Simulation summary

[PBEsol] wurtzite-derived BeSiN2: CBM effective mass = 0.47 mₑ